Relaxed structures from a DFT study of Ru on Zn's site in MgZnSe2 (P-4m2)

They can include metastable forms and reference structures, such as a clean host or a free molecule. Learned potentials proposed many of the starting structures, and made any amorphous part.

A periodic cell (Mg24RuSe48Zn23, charge -1, atomic moments summing to 2.5 μB), relaxed in r2SCAN+rVV10:
96
Lattice="0 8.1612 11.6317 8.1612 -12.2419 0 8.1612 12.2419 0" pbc="T T T"
Mg 8.151 -8.172 0.019
Mg 8.156 -4.082 0.003
Mg 12.241 -4.085 0.006
Mg 4.083 0.01 0.024
Mg 16.315 0.01 0.023
Mg 4.088 4.069 0.023
Mg 8.158 8.16 0
Se 8.081 -10.201 1.494
Se 8.161 -6.11 1.527
Se 4.08 -2.055 1.526
Se 8.162 -2.034 1.52
Se 12.242 -2.036 1.521
Se 4.16 2.04 1.497
Se 8.189 2.043 1.512
Se 12.213 2.042 1.512
Se 4.076 6.13 1.53
Se 8.159 6.112 1.519
Se 12.24 6.112 1.518
Se 8.163 10.187 1.528
Zn 6.123 -6.128 2.907
Zn 10.196 -6.103 2.941
Zn 6.117 -2.035 2.908
Zn 10.202 -2.019 2.904
Ru 2.039 2.039 2.901
Zn 6.135 2.042 2.877
Zn 10.201 2.037 2.901
Zn 14.268 2.041 2.877
Zn 6.115 6.113 2.909
Zn 10.2 6.098 2.902
Zn 6.126 10.206 2.909
Zn 10.204 10.186 2.938
Se 6.121 -4.082 4.292
Se 10.2 -4.033 4.298
Se 6.133 0.001 4.29
Se 10.203 0.01 4.299
Se 14.272 0.002 4.29
Se 6.127 4.078 4.29
Se 10.199 4.066 4.292
Se 14.27 4.079 4.289
Se 2.036 4.159 4.314
Se 10.199 8.114 4.294
Se 6.117 8.16 4.292
Se 10.202 12.162 4.319
Mg 8.172 -8.148 5.793
Mg 8.16 -4.081 5.823
Mg 4.069 -0.01 5.796
Mg 8.158 -0.007 5.819
Mg 12.247 -0.006 5.819
Mg 4.061 4.093 5.792
Mg 8.155 4.079 5.811
Mg 12.24 4.078 5.81
Mg 4.076 8.163 5.822
Mg 8.159 8.162 5.816
Mg 12.238 8.161 5.816
Mg 8.174 12.232 5.797
Se 4.08 2.045 7.32
Se 8.167 2.041 7.34
Se 12.236 2.041 7.341
Se 4.086 6.124 7.349
Se 8.162 6.115 7.339
Se 12.24 6.114 7.34
Se 12.255 10.195 7.349
Se 8.161 14.287 7.322
Se 8.153 -6.119 7.352
Se 8.164 -2.041 7.354
Se 4.078 10.202 7.354
Se 8.148 10.195 7.35
Zn 6.123 -2.045 8.739
Zn 10.202 -2.044 8.746
Zn 6.111 2.041 8.705
Zn 10.202 2.031 8.734
Zn 2.04 6.126 8.726
Zn 6.121 6.122 8.723
Zn 10.201 6.119 8.718
Zn 14.28 6.121 8.726
Zn 6.119 10.197 8.739
Zn 10.202 10.202 8.709
Zn 6.13 14.283 8.706
Zn 10.201 14.286 8.698
Se 6.121 0.013 10.094
Se 10.202 0.001 10.119
Se 2.038 4.075 10.102
Se 6.123 4.077 10.1
Se 10.2 4.082 10.107
Se 14.277 4.075 10.102
Se 6.12 8.149 10.107
Se 14.279 8.149 10.108
Se 2.039 8.156 10.119
Se 10.2 8.158 10.099
Se 10.2 12.247 10.091
Se 6.117 12.255 10.094
Mg 4.08 4.079 11.629
Mg 8.158 8.166 11.626
Mg 12.24 8.164 11.627
Mg 8.157 12.239 11.617
Mg 12.242 12.238 11.618

A periodic cell (Mg24RuSe48Zn23, charge +1, atomic moments summing to 0.8 μB), relaxed in r2SCAN+rVV10:
96
Lattice="0 8.1612 11.6317 8.1612 -12.2419 0 8.1612 12.2419 0" pbc="T T T"
Mg 4.1 4.09 0
Se 8.138 -6.122 1.513
Se 4.099 -2.04 1.518
Se 8.166 -2.046 1.515
Se 12.237 -2.045 1.515
Se 8.194 2.037 1.504
Se 12.209 2.038 1.505
Se 4.095 6.119 1.518
Se 8.163 6.128 1.521
Se 12.233 6.128 1.52
Se 8.142 10.206 1.514
Se 8.061 -10.204 1.612
Se 4.177 2.037 1.614
Zn 10.194 -6.093 2.83
Ru 2.036 2.042 2.771
Zn 10.2 10.179 2.831
Zn 6.098 -6.109 2.902
Zn 6.142 -2.055 2.903
Zn 10.201 -2.051 2.898
Zn 10.203 2.038 2.924
Zn 6.135 6.13 2.903
Zn 10.199 6.131 2.903
Zn 6.102 10.189 2.9
Zn 6.268 2.037 2.981
Zn 14.138 2.037 2.982
Se 2.036 0.091 4.192
Se 2.035 3.993 4.194
Se 6.12 -4.082 4.289
Se 10.198 -4.115 4.276
Se 6.153 -0.019 4.295
Se 10.203 -0.015 4.288
Se 14.253 -0.019 4.296
Se 6.146 4.093 4.296
Se 10.199 4.091 4.29
Se 14.252 4.094 4.295
Se 6.115 8.161 4.285
Se 10.196 8.2 4.278
Mg 8.159 -4.088 5.811
Mg 4.108 0.033 5.788
Mg 8.185 -0.014 5.839
Mg 12.22 -0.014 5.838
Mg 4.104 4.056 5.797
Mg 8.178 4.083 5.841
Mg 12.218 4.081 5.841
Mg 16.289 4.053 5.801
Mg 4.076 8.155 5.808
Mg 8.154 8.167 5.808
Mg 12.238 8.167 5.807
Mg 8.13 12.27 5.796
Se 8.18 -6.14 7.319
Se 8.171 -2.058 7.348
Se 4.078 2.041 7.334
Se 4.057 6.104 7.316
Se 8.161 6.135 7.34
Se 12.239 6.133 7.338
Se 4.07 10.184 7.348
Se 8.169 10.224 7.308
Se 12.228 10.229 7.301
Se 8.159 14.281 7.337
Se 8.17 2.03 7.351
Se 12.234 2.029 7.353
Zn 10.202 -2.051 8.738
Zn 6.111 -2.032 8.694
Zn 6.127 2.039 8.719
Zn 10.203 2.029 8.745
Zn 2.039 6.117 8.728
Zn 6.108 6.12 8.698
Zn 10.201 6.125 8.72
Zn 14.289 6.118 8.701
Zn 6.125 10.206 8.701
Zn 10.2 10.214 8.703
Zn 6.113 14.279 8.726
Zn 10.2 14.286 8.716
Se 6.111 -0.01 10.1
Se 10.204 -0.023 10.139
Se 2.037 4.079 10.099
Se 6.111 4.084 10.088
Se 10.199 4.08 10.103
Se 14.285 4.084 10.091
Se 2.04 8.159 10.131
Se 6.116 8.168 10.089
Se 10.2 8.176 10.084
Se 14.278 8.171 10.084
Se 6.128 12.231 10.104
Se 10.201 12.247 10.088
Mg 8.143 0.01 11.624
Mg 4.079 4.076 11.615
Mg 8.151 4.087 11.609
Mg 12.243 4.085 11.614
Mg 4.095 8.149 11.627
Mg 8.165 8.151 11.613
Mg 12.232 8.152 11.615
Mg 16.301 8.15 11.618
Mg 8.173 12.252 11.625
Mg 12.229 12.251 11.625
Mg 8.156 16.318 11.616

A periodic cell (Mg12RuSe24Zn11, charge +2), relaxed in HSE06 with forces of up to 0.10 eV/Å left:
48
Lattice="-4.0806 -8.1612 -5.8158 4.0806 -8.1612 5.8158 -8.1612 4.0806 5.8158" pbc="T T T"
Ru -2.049 -6.108 -2.913
Zn -6.2 -6.1 -2.809
Se -2.063 -8.075 -1.63
Se -2.05 -4.143 -1.625
Se -2.032 -12.218 -1.519
Se -6.136 -8.171 -1.544
Se -6.131 -4.034 -1.512
Mg -4.09 -12.214 -0.019
Mg -4.154 -8.128 0.016
Mg -8.19 -4.11 -0.027
Mg -4.136 -4.108 0.027
Se -4.06 -10.176 1.487
Se -0.025 -10.174 1.502
Se -8.145 -6.109 1.509
Se -4.066 -6.119 1.528
Se -0.013 -6.116 1.54
Se -4.111 -2.046 1.496
Se -0.044 -2.048 1.49
Se 0.082 -14.267 1.59
Se -8.257 -2.022 1.604
Zn -10.211 -6.204 2.784
Zn -6.112 -10.181 2.855
Zn -2.061 -10.159 2.902
Zn -6.107 -6.126 2.901
Zn -2.044 -6.119 2.94
Zn -2.076 -2.06 2.901
Zn -6.04 -2.037 3.006
Se -6.102 -12.21 4.259
Se -6.113 -8.165 4.271
Se -2.046 -8.164 4.32
Se 2.05 -8.158 4.306
Se -6.126 -4.093 4.291
Se -2.046 -4.072 4.287
Se -6.114 0.033 4.278
Mg -0.002 -8.151 5.818
Mg -8.128 -8.09 5.769
Mg -4.105 -8.089 5.784
Mg -4.073 -4.06 5.809
Mg -8.127 -4.035 5.825
Mg -8.111 -0.033 5.824
Mg -4.082 -0.001 5.818
Mg -8.116 4.035 5.763
Se -4.047 -6.101 7.335
Se 0.048 -6.098 7.315
Se -4.087 -2.031 7.331
Zn -6.111 -6.009 8.609
Zn -1.993 -6.092 8.701
Zn -6.11 -2.029 8.712

A periodic cell (Mg12RuSe24Zn11, charge -1, net moment 3 μB), relaxed in HSE06:
48
Lattice="-4.0806 -8.1612 -5.8158 4.0806 -8.1612 5.8158 -8.1612 4.0806 5.8158" pbc="T T T"
Zn -6.14 -6.123 -2.953
Zn -2.027 -10.198 -2.876
Se -2.041 -12.259 -1.529
Se -6.121 -8.156 -1.522
Se -2.036 -8.229 -1.48
Se -6.134 -4.098 -1.532
Se -2.044 -4.013 -1.484
Mg -0.023 -16.304 0.021
Mg -0.012 -12.255 0.017
Mg -4.072 -12.243 0.001
Mg -8.155 -8.157 0
Mg -4.063 -8.169 -0.015
Mg -8.154 -4.063 0.019
Mg -4.076 -4.068 -0.023
Mg -0.022 -4.065 -0.017
Se -0.077 -14.279 1.484
Se -4.101 -10.205 1.532
Se 0.002 -10.2 1.521
Se -8.151 -6.124 1.523
Se -4.081 -6.117 1.506
Se 0.008 -6.118 1.494
Se -8.08 -2.038 1.487
Se -4.047 -2.036 1.526
Se 0.036 -2.038 1.521
Zn -6.126 -10.207 2.936
Zn -2.039 -10.212 2.904
Zn 2.019 -10.201 2.944
Zn -6.111 -6.118 2.911
Zn -2.029 -6.117 2.881
Zn 2.034 -6.121 2.903
Ru -10.201 -2.042 2.905
Zn -6.103 -2.032 2.878
Zn -2.002 -2.03 2.895
Se -6.134 -12.247 4.32
Se -6.122 -8.155 4.31
Se -2.045 -8.151 4.276
Se 2.029 -8.141 4.29
Se -6.108 -4.074 4.295
Se -2.032 -4.079 4.287
Se -6.119 -0.003 4.308
Mg -4.072 -8.174 5.835
Mg -0.009 -8.162 5.813
Mg -8.171 -4.093 5.798
Mg -4.073 -4.085 5.815
Se -4.105 -6.114 7.34
Se -0.059 -6.122 7.336
Se -4.075 -2.041 7.337
Zn -2.08 -6.121 8.742

A periodic cell (Mg12RuSe24Zn11, charge +4), relaxed in HSE06:
48
Lattice="-4.0806 -8.1612 -5.8158 4.0806 -8.1612 5.8158 -8.1612 4.0806 5.8158" pbc="T T T"
Ru -2.053 -6.117 -2.899
Zn -6.266 -6.128 -2.751
Se -2.03 -8.082 -1.69
Se -2.058 -4.166 -1.659
Se -2.055 -12.245 -1.516
Se -6.118 -8.189 -1.505
Se -6.07 -4.034 -1.509
Mg -8.171 -4.159 -0.099
Mg -4.163 -8.132 0.07
Mg -4.142 -4.119 0.113
Se -4.034 -10.194 1.488
Se -0.015 -10.232 1.533
Se -8.163 -6.095 1.526
Se -4.1 -2.03 1.521
Se -0.076 -2.026 1.512
Se -4.063 -6.14 1.575
Se -0.033 -6.135 1.571
Se 0.089 -14.269 1.678
Se -8.279 -2.042 1.685
Zn -6.106 -10.179 2.806
Zn -10.241 -6.298 2.757
Zn -2.056 -10.16 2.902
Zn -6.117 -6.138 2.897
Zn -2.094 -2.08 2.941
Zn -2.047 -6.122 2.974
Zn -5.969 -2.039 3.064
Se -6.081 -12.2 4.221
Se -6.119 -8.192 4.253
Se -2.019 -8.189 4.334
Se 2.049 -8.159 4.313
Se -6.166 -4.114 4.292
Se -2.067 -4.086 4.322
Se -6.148 0.045 4.282
Mg -8.139 -8.078 5.715
Mg -4.098 -8.041 5.712
Mg 0.013 -8.147 5.834
Mg -4.101 -4.069 5.821
Mg -0.02 -4.067 5.807
Mg -4.103 -0.019 5.808
Mg -8.103 -4.065 5.895
Mg -8.085 -0.041 5.888
Se -4.037 -6.134 7.348
Se 0.06 -6.1 7.326
Se -4.1 -2.035 7.334
Zn -6.1 -5.957 8.59
Zn -1.975 -6.095 8.694
Zn -6.115 -2.044 8.717
Mg -4.018 -4.173 11.517

A periodic cell (Mg12RuSe24Zn11, charge +4, net moment 2 μB), relaxed in HSE06:
48
Lattice="-4.0806 -8.1612 -5.8158 4.0806 -8.1612 5.8158 -8.1612 4.0806 5.8158" pbc="T T T"
Ru -2.057 -6.12 -2.896
Zn -6.325 -6.108 -2.717
Se -2.052 -8.062 -1.671
Se -2.053 -4.19 -1.658
Se -2.051 -12.253 -1.505
Se -6.117 -8.19 -1.54
Se -6.091 -4.028 -1.515
Mg -8.175 -4.176 -0.085
Mg -4.2 -8.14 0.079
Mg -4.188 -4.129 0.117
Se -4.047 -10.195 1.49
Se -0.031 -10.221 1.531
Se -8.148 -6.103 1.521
Se -4.094 -2.044 1.508
Se -0.064 -2.04 1.517
Se -4.048 -6.146 1.566
Se -0.023 -6.131 1.57
Se 0.12 -14.292 1.652
Se -8.305 -2.017 1.678
Zn -10.22 -6.353 2.719
Zn -6.116 -10.191 2.809
Zn -2.079 -10.148 2.915
Zn -6.109 -6.146 2.902
Zn -2.091 -2.097 2.944
Zn -2.038 -6.13 2.985
Zn -5.902 -2.04 3.112
Se -6.085 -12.199 4.237
Se -6.114 -8.197 4.249
Se -2.025 -8.18 4.338
Se 2.045 -8.147 4.326
Se -6.159 -4.118 4.289
Se -2.066 -4.093 4.317
Se -6.136 0.05 4.28
Mg -8.126 -8.041 5.704
Mg -4.105 -8.02 5.711
Mg -8.095 3.95 5.698
Mg 0.001 -8.154 5.839
Mg -4.094 -4.07 5.819
Mg -0.029 -4.056 5.805
Mg -4.083 -0.006 5.814
Mg -8.077 -4.053 5.9
Mg -8.058 -0.048 5.895
Se 0.053 -6.098 7.309
Se -4.1 -2.035 7.319
Se -4.044 -6.129 7.36
Zn -6.111 -5.888 8.553
Zn -1.972 -6.085 8.696
Zn -6.1 -2.041 8.708

A periodic cell (Mg12RuSe24Zn11, charge -2, net moment 2 μB), relaxed in HSE06:
48
Lattice="-4.0806 -8.1612 -5.8158 4.0806 -8.1612 5.8158 -8.1612 4.0806 5.8158" pbc="T T T"
Zn -2.023 -10.197 -2.837
Zn -6.324 -6.003 -2.72
Se -2.014 -8.094 -1.628
Se -2.107 -4.2 -1.615
Se -1.988 -12.273 -1.504
Se -6.13 -8.153 -1.474
Se -6.35 -4.007 -1.315
Mg -3.987 -8.121 -0.075
Mg -0.139 -4.074 -0.065
Mg -4.091 -4.05 -0.078
Mg -4.031 -12.251 0.011
Mg -0.066 -8.174 -0.034
Mg -8.17 -8.121 0.038
Mg 0.049 -12.265 0.083
Mg -11.848 -3.93 0.24
Mg -8.621 -3.919 0.245
Se -4.054 -10.165 1.485
Se -8.148 -6.106 1.549
Se -4.055 -6.095 1.502
Se 0.046 -6.119 1.498
Se 0.061 -2.072 1.512
Se -4 -2.04 1.536
Se -0.377 -14.203 1.584
Se -0.003 -10.18 1.559
Se -7.888 -1.931 1.573
Ru -10.252 -2.387 2.074
Zn -6.116 -10.21 2.846
Zn -6.097 -6.118 2.891
Zn -1.994 -6.115 2.879
Zn -1.954 -2.002 2.888
Zn -2.047 -10.255 2.963
Zn 2.056 -6.196 2.975
Zn -5.975 -2.015 3.009
Zn 2.011 -10.239 3.058
Se -6.153 -12.304 4.092
Se -6.118 -8.186 4.279
Se -1.988 -8.142 4.291
Se -6.101 -4.101 4.333
Se -2.003 -4.069 4.296
Se 2.232 -8.178 4.396
Se -6.136 0.039 4.361
Mg -4.067 -8.2 5.798
Mg 0.113 -8.174 5.791
Mg -4.052 -4.103 5.825
Se -4.195 -6.153 7.297
Se -0.076 -6.148 7.323
Se -4.104 -2.038 7.311
Zn -2.145 -6.202 8.619

A periodic cell (Mg12RuSe24Zn11, charge -4), relaxed in HSE06 with forces of up to 0.11 eV/Å left:
48
Lattice="-4.0806 -8.1612 -5.8158 4.0806 -8.1612 5.8158 -8.1612 4.0806 5.8158" pbc="T T T"
Mg -4.006 -8.174 -5.622
Se -3.921 -6.141 -4.077
Zn -6.059 -6.114 -2.941
Ru -2.104 -6.135 -1.922
Se -2.075 -3.629 -1.762
Se -2.112 -8.645 -1.744
Se -6.07 -8.217 -1.603
Se -6.112 -4.064 -1.516
Se -1.941 -12.23 -1.416
Mg -0.323 -4.671 -0.381
Mg -3.82 -7.569 -0.348
Mg -0.395 -7.583 -0.327
Mg -3.799 -4.642 -0.335
Mg -4.025 -12.113 0.059
Mg -8.083 -3.995 0.124
Mg 0.009 -12.239 0.26
Se -0.042 -2.359 1.23
Se -0.119 -9.894 1.303
Se -4.044 -2.259 1.402
Se -4.064 -9.996 1.477
Se -8.053 -6.205 1.456
Se -4.159 -6.117 1.804
Se 0.106 -6.117 1.78
Se -8.288 -2.078 1.766
Zn -10.268 -6.39 2.598
Zn -1.973 -2.08 2.745
Zn -6.072 -2.083 2.793
Zn -6.016 -10.181 2.94
Zn -2.017 -10.175 2.871
Zn -2.014 -6.133 3.001
Zn -6.179 -6.116 3.134
Zn 2.113 -6.114 3.109
Se -1.985 -4.017 4.336
Se -6.121 -0.054 4.288
Se -6.074 -12.235 4.374
Se -2.041 -8.198 4.415
Se 2.148 -8.16 4.4
Se -6.195 -4.005 4.403
Se -6.145 -8.208 4.471
Mg -4.015 -0.058 5.728
Mg -4.071 -4.005 5.782
Mg 0.058 -8.268 5.87
Mg -4.073 -8.275 6.005
Se -0.003 -6.11 7.315
Se -4.016 -6.041 7.28
Se -4.039 -2.018 7.4
Zn -6.239 -5.848 8.449
Zn -2.024 -6.13 8.784

A periodic cell (Mg12RuSe24Zn11, charge -3, net moment 1 μB), relaxed in HSE06 with forces of up to 0.15 eV/Å left:
48
Lattice="-4.0806 -8.1612 -5.8158 4.0806 -8.1612 5.8158 -8.1612 4.0806 5.8158" pbc="T T T"
Mg -4.011 -8.17 -5.678
Zn -6.065 -6.124 -2.973
Ru -2.074 -6.138 -1.918
Se -2.1 -8.584 -1.708
Se -2.083 -3.698 -1.721
Se -6.065 -8.195 -1.586
Se -6.089 -4.085 -1.537
Se -1.968 -12.221 -1.442
Mg -0.263 -4.601 -0.299
Mg -3.87 -7.682 -0.228
Mg -0.334 -7.648 -0.242
Mg -3.859 -4.526 -0.208
Mg -4.036 -12.132 0.059
Mg -8.077 -4.01 0.072
Mg 0 -12.244 0.203
Se -0.099 -9.934 1.323
Se -0.036 -2.319 1.255
Se -4.023 -2.236 1.417
Se -4.058 -10.004 1.47
Se -8.079 -6.185 1.458
Se 0.129 -14.304 1.667
Se -8.235 -2.081 1.684
Se -4.149 -6.113 1.791
Se 0.09 -6.107 1.773
Zn -10.268 -6.361 2.617
Zn -6.068 -2.084 2.786
Zn -1.965 -2.071 2.777
Zn -6.027 -10.176 2.925
Zn -2.014 -10.18 2.872
Zn -2.014 -6.123 3.024
Zn -6.202 -6.112 3.11
Zn 2.126 -6.113 3.088
Se -6.07 -12.235 4.343
Se -2.001 -4.016 4.345
Se -6.12 -0.062 4.283
Se -6.142 -8.196 4.437
Se -2.031 -8.195 4.393
Se 2.132 -8.171 4.368
Se -6.193 -4.008 4.386
Mg -4.023 -0.049 5.737
Mg -4.086 -4.019 5.798
Mg 0.057 -8.253 5.861
Mg -4.068 -8.263 5.957
Se -4.033 -6.066 7.289
Se -0.014 -6.118 7.315
Se -4.042 -2.017 7.389
Zn -6.227 -5.886 8.465
Zn -2.032 -6.137 8.778

A periodic cell (Mg12RuSe24Zn11, charge +3, net moment 1 μB), relaxed in HSE06:
48
Lattice="-4.0806 -8.1612 -5.8158 4.0806 -8.1612 5.8158 -8.1612 4.0806 5.8158" pbc="T T T"
Ru -2.054 -6.107 -2.914
Zn -6.254 -6.103 -2.759
Se -2.054 -8.079 -1.678
Se -2.054 -4.138 -1.665
Se -2.045 -12.224 -1.524
Se -6.121 -8.179 -1.535
Se -6.102 -4.021 -1.511
Mg -8.185 -4.134 -0.073
Mg -4.174 -8.126 0.054
Mg -4.153 -4.112 0.079
Se -4.048 -10.183 1.482
Se -0.03 -10.198 1.505
Se -8.144 -6.094 1.503
Se -4.057 -6.125 1.548
Se -4.108 -2.036 1.504
Se -0.064 -2.026 1.491
Se 0.075 -14.263 1.637
Se -0.023 -6.116 1.557
Se -8.258 -2.022 1.659
Zn -10.218 -6.263 2.737
Zn -6.113 -10.181 2.821
Zn -2.067 -10.15 2.902
Zn -6.108 -6.13 2.896
Zn -2.086 -2.07 2.919
Zn -2.045 -6.118 2.964
Zn -5.982 -2.034 3.062
Se -6.094 -12.2 4.234
Se -6.115 -8.177 4.247
Se -2.033 -8.171 4.324
Se 2.041 -8.152 4.304
Se -6.146 -4.105 4.295
Se -2.056 -4.075 4.299
Se -6.126 0.048 4.284
Mg -8.127 -8.064 5.718
Mg -4.107 -8.055 5.732
Mg 0 -8.144 5.827
Mg -4.082 -4.064 5.811
Mg -0.019 -4.053 5.795
Mg -4.08 -0.002 5.814
Mg -8.104 -4.036 5.868
Mg -8.087 -0.033 5.863
Se -4.037 -6.118 7.334
Se 0.058 -6.092 7.313
Se -4.095 -2.031 7.321
Zn -6.107 -5.955 8.568
Zn -1.98 -6.089 8.694
Zn -6.106 -2.029 8.705
Mg -4.028 -4.154 11.528

A periodic cell (Mg12RuSe24Zn11, net moment 2 μB), relaxed in HSE06 with forces of up to 0.12 eV/Å left:
48
Lattice="-4.0806 -8.1612 -5.8158 4.0806 -8.1612 5.8158 -8.1612 4.0806 5.8158" pbc="T T T"
Mg -4.095 -8.127 -5.758
Zn -6.228 -6.109 -2.861
Ru -2.051 -6.117 -2.916
Se -2.053 -8.236 -1.647
Se -2.067 -4.008 -1.647
Se -2.028 -12.28 -1.507
Se -6.131 -8.184 -1.531
Se -6.174 -4.056 -1.495
Mg -4.062 -8.171 -0.058
Mg -4.077 -4.092 -0.06
Mg 0.003 -12.251 0.046
Mg -4.08 -12.237 0.003
Mg -8.143 -8.178 0.017
Mg -8.171 -4.054 0.088
Se -4.097 -10.186 1.513
Se -0.036 -10.159 1.49
Se -8.118 -6.146 1.53
Se -4.063 -6.133 1.475
Se -0.007 -6.129 1.46
Se -4.031 -2.059 1.486
Se 0.016 -2.078 1.473
Se -0.086 -14.265 1.629
Se -8.087 -2.026 1.642
Zn -6.115 -10.199 2.942
Zn -2.061 -10.188 2.908
Zn 2.007 -10.092 2.865
Zn -10.19 -6.224 2.859
Zn -6.075 -6.146 2.917
Zn -2.03 -6.133 2.88
Zn -2.002 -2.054 2.881
Zn -6.007 -2.045 2.938
Se -6.105 -8.167 4.346
Se -2.065 -8.153 4.305
Se 2.035 -8.118 4.318
Se -6.079 -4.097 4.298
Se -2.021 -4.091 4.271
Se -6.097 0.001 4.314
Se -6.125 -12.218 4.363
Mg -8.184 -4.076 5.725
Mg -8.201 -0.016 5.732
Mg -0.02 -8.15 5.822
Mg -4.043 -4.077 5.817
Mg -4.072 -8.167 5.888
Se -0.065 -6.109 7.349
Se -4.082 -6.091 7.357
Se -4.069 -2.049 7.355
Zn -6.138 -2.042 8.697
Zn -2.07 -6.095 8.78

A periodic cell (Mg12RuSe24Zn11, net moment 4 μB), relaxed in HSE06:
48
Lattice="-4.0806 -8.1612 -5.8158 4.0806 -8.1612 5.8158 -8.1612 4.0806 5.8158" pbc="T T T"
Zn -6.191 -6.117 -2.894
Ru -2.052 -6.12 -2.916
Se -2.047 -12.265 -1.529
Se -2.046 -8.25 -1.515
Se -6.117 -8.171 -1.529
Se -6.136 -4.077 -1.518
Se -2.053 -3.992 -1.511
Mg -0.009 -12.235 -0.009
Mg -8.144 -8.171 0.008
Mg -4.084 -8.177 -0.003
Mg -8.159 -4.078 0.025
Mg -4.095 -4.078 -0.003
Se -0.105 -14.275 1.498
Se -4.1 -10.206 1.531
Se -0.021 -10.199 1.51
Se -8.133 -6.13 1.526
Se -4.07 -6.128 1.502
Se 0.003 -6.127 1.484
Se -8.067 -2.027 1.517
Se -4.044 -2.037 1.513
Se 0.023 -2.041 1.501
Zn -6.124 -10.203 2.937
Zn -2.056 -10.194 2.909
Zn 2.011 -10.141 2.892
Zn -10.187 -6.178 2.885
Zn -6.091 -6.131 2.915
Zn -2.026 -6.123 2.883
Zn -6.048 -2.038 2.923
Zn -2.005 -2.048 2.892
Se -6.127 -12.234 4.335
Se -6.111 -8.16 4.318
Se -2.045 -8.148 4.285
Se 2.016 -8.134 4.294
Se -6.095 -4.085 4.297
Se -2.027 -4.087 4.277
Se -6.112 0 4.313
Mg 4.054 -8.154 5.814
Mg -4.066 -8.144 5.83
Mg -0.017 -8.149 5.822
Mg -8.155 -4.09 5.79
Mg -4.053 -4.081 5.818
Mg -0.001 -4.08 5.817
Mg -8.17 0.001 5.799
Se -0.054 -6.112 7.346
Se -4.072 -2.045 7.345
Se -4.092 -6.107 7.354
Zn -6.13 -2.042 8.702
Zn -2.068 -6.108 8.761

A periodic cell (Mg12RuSe24Zn11, charge +1, net moment 3 μB), relaxed in HSE06:
48
Lattice="-4.0806 -8.1612 -5.8158 4.0806 -8.1612 5.8158 -8.1612 4.0806 5.8158" pbc="T T T"
Mg -4.079 -8.154 -5.785
Ru -2.056 -6.121 -2.888
Zn -6.268 -6.105 -2.799
Se -2.068 -8.251 -1.684
Se -2.061 -3.997 -1.672
Se -2.027 -12.288 -1.498
Se -6.13 -8.194 -1.527
Se -6.168 -4.038 -1.476
Mg 0.018 -12.24 0.026
Mg -4.092 -8.168 -0.028
Mg -4.097 -4.105 -0.02
Mg -8.188 -4.075 0.071
Se -4.084 -10.192 1.506
Se -0.051 -10.167 1.488
Se -8.112 -6.151 1.52
Se -4.053 -6.14 1.492
Se -0.017 -6.139 1.482
Se -4.039 -2.061 1.488
Se -0.005 -2.08 1.474
Se -0.085 -14.279 1.676
Se -8.1 -2.022 1.686
Zn -10.186 -6.285 2.805
Zn -6.117 -10.203 2.91
Zn -2.071 -10.179 2.916
Zn -6.076 -6.16 2.915
Zn -2.033 -6.138 2.909
Zn -2.017 -2.068 2.896
Zn -5.975 -2.058 2.986
Se -6.12 -12.214 4.344
Se -6.107 -8.186 4.331
Se -2.061 -8.163 4.322
Se 2.033 -8.122 4.327
Se -6.087 -4.119 4.301
Se -2.023 -4.095 4.279
Se -6.099 0.003 4.31
Mg -8.165 -4.07 5.748
Mg -0.019 -8.148 5.833
Mg -4.044 -4.084 5.815
Mg -0.006 -4.078 5.818
Mg -8.172 -0.035 5.763
Mg -4.063 -0.031 5.83
Mg -4.086 -8.151 5.862
Se -4.076 -2.059 7.348
Se -4.071 -6.101 7.354
Se -0.043 -6.107 7.352
Zn -6.15 -5.962 8.631
Zn -6.13 -2.048 8.697
Zn -2.054 -6.098 8.77

A periodic cell (Mg12RuSe24Zn11, charge +1, net moment 1 μB), relaxed in HSE06 with forces of up to 0.13 eV/Å left:
48
Lattice="-4.0806 -8.1612 -5.8158 4.0806 -8.1612 5.8158 -8.1612 4.0806 5.8158" pbc="T T T"
Zn -6.276 -6.116 -2.815
Se -2.049 -8.077 -1.636
Se -2.057 -4.174 -1.629
Se -2.042 -12.231 -1.518
Se -6.146 -8.189 -1.522
Se -6.16 -4.051 -1.5
Mg -4.086 -12.232 0.002
Mg -0.009 -12.23 0.003
Mg -8.151 -8.18 0.041
Mg -4.109 -8.139 -0.022
Mg -8.171 -4.083 0.047
Mg -4.113 -4.137 -0.013
Mg -0.019 -0.009 0.007
Se -4.08 -10.18 1.497
Se -0.044 -10.179 1.491
Se -8.125 -6.127 1.541
Se -4.072 -6.141 1.53
Se 0 -6.133 1.524
Se -4.028 -2.074 1.477
Se -0.009 -2.073 1.481
Se -0.119 -14.278 1.612
Se -8.065 -2.033 1.638
Zn -10.199 -6.172 2.829
Ru -10.214 -2.042 2.761
Zn -6.108 -10.198 2.915
Zn -2.069 -10.181 2.907
Zn -6.091 -6.151 2.939
Zn -2.034 -6.133 2.919
Zn -2.021 -2.069 2.903
Zn -5.959 -2.055 2.981
Se -6.12 -12.215 4.339
Se -6.11 -8.184 4.34
Se -2.05 -8.168 4.313
Se 2.025 -8.178 4.308
Se -6.081 -4.104 4.313
Se -2.033 -4.092 4.293
Se -6.086 0.002 4.309
Mg -0.015 -8.157 5.83
Mg -4.068 -8.145 5.846
Mg -4.049 -4.087 5.839
Mg -8.139 -4.05 5.781
Mg -8.143 -0.054 5.784
Se -0.052 -6.109 7.338
Se -4.078 -6.12 7.367
Se -4.073 -2.055 7.365
Zn -6.152 -6.076 8.653
Zn -6.119 -2.049 8.722
Zn -2.054 -6.099 8.769
